{"formula": "Co3InB", "sg": "Pm-3m", "xc": "r2SCAN meta-GGA", "interband ε_2 at 3 eV": 11, "interband ε_2 at 5 eV": 10}